Simulation summary

hydroxylated ZrO2(-111) in the monoclinic phase, with 4.5 bridging OH/nm², reaction [C4H10O3P]H* + Hf(NMe2)4 → [C4H10O3P]Hf(NMe2)3* + HNMe2 (Hf(NMe2)4 = tetrakis(dimethylamido)hafnium) at a full inhibitor layer of butylphosphonic acid (bound by BuPO3H2 + OH* → PC4H10O3* + H2O; 4.5 per nm²), less one molecule per cell,, 1.33 nm² slab cell, gas phase at 10 Pa
functional: transition-state theory on rev-vdW-DF2//r2SCAN+rVV10
remark: not checked against measurements; a chelated product may be lower; the reference layer relaxed to a lower form; with estimated vibrations
log10 k_des (k_des in s⁻¹) for the gaseous product at 250 °C: 8.7

Cl-terminated monoclinic HfO2(-111) (2.3 terminal and 6.9 bridging Cl nm⁻²), reaction Cl* + MoO2Cl2 → MoO2Cl3* (bound by one of its O in the place of that Cl), 1.31 nm² slab cell, gas phase at 10 Pa
functional: transition-state theory on rev-vdW-DF2//r2SCAN+rVV10
remark: this method missed its lab check on sticking probabilities; includes the strain of a crowded layer
Arrhenius activation energy of the surface reaction starting from the adsorbed state at 250 °C: 0.65 eV
log10 k_fwd (k_fwd in s⁻¹, adsorbed reactant) at 250 °C: 5.1
log10 of the backward rate constant (s⁻¹) at 250 °C: 6.3
log10 of the forward rate per site in s⁻¹ at 250 °C, ignoring the reverse reaction: -4.6